* c-silicon, defect pair of a substitutional As atom and a substitutional Zn atom, charge 0, spin 1/2, about Cs symmetry, nucleus: As with 3 Si at 2.39 Å and 1 Zn at 2.45 Å, part of the defect, 3.93 Å from the atom with the most spin: DD-PBE0 on HSE06 geometries arsenic-75 quadrupolar coupling constant CQ -101 MHz, net unpaired spin inside the atomic Voronoi polyhedron 0.005 electrons
* zincblende gallium arsenide (F-43m), defect pair of a N dopant on an As site and a Ga vacancy, charge -1, spin 1, about Cs symmetry, nucleus: As with 4 Ga at 2.45 to 2.47 Å, 4.06 Å from the atom with the most spin, mean of 2 alike: r²SCAN on HSE06 geometries arsenic-75 quadrupolar coupling constant CQ 9.09 MHz, net unpaired spin inside the atomic Voronoi polyhedron 0.041 electrons
* wurtzite aluminum nitride (P63mc), As dopant on an Al site, charge -1, spin 1/2, about Cs symmetry, nucleus: As with 2 N at 1.95 Å, part of the defect and with the most spin: HSE06 (remark: this charge is never the stable one) arsenic-75 quadrupolar coupling constant CQ -176 MHz, nuclear quadrupole coupling asymmetry η 0.46, net unpaired spin inside the atomic Voronoi polyhedron 0.472 electrons, s-projected spin magnetization within the atom's PAW sphere 0.011 electrons, net p-electron spin within the atom's projector augmented-wave sphere 0.272 electrons, d-orbital spin population in the atom's PAW sphere 0.009 electrons
* α-quartz silica, defect pair of an As dopant on a Si site and a N dopant on an O site, charge +1, spin 1/2, about C1 symmetry, nucleus: As with 3 O at 1.68 Å and 1 N at 1.76 Å, part of the defect, 1.76 Å from the atom with the most spin: r²SCAN on HSE06 geometries arsenic-75 quadrupolar coupling constant CQ -49.0 MHz, net unpaired spin inside the atomic Voronoi polyhedron 0.001 electrons
* 4H-silicon carbide (P63mc), defect pair of an As dopant on a Si site and a Si vacancy, 4H polytype, charge -2, spin 1/2, on the quasi-cubic site of Si and the quasi-cubic site of Si, about C1 symmetry, nucleus: As with 4 C at 1.81 to 1.96 Å, part of the defect, 4.87 Å from the atom with the most spin: r²SCAN on HSE06 geometries arsenic-75 quadrupolar coupling constant CQ -83.0 MHz, net unpaired spin inside the atomic Voronoi polyhedron 0.002 electrons